DFT results

compound  space group  method  computed bandgap energy [eV]  expt.
W5B2C4  P63/mmc  DFT-r2SCAN  0.00  -
MoYB4  Pbam  DFT-HSE06  0.52  band gap 0.28 eV (resistivity vs temperature)
C18H5  P2/m  evGW0  1.28  -
BeYSi  P63/mmc  DFT-r2SCAN  0.00  -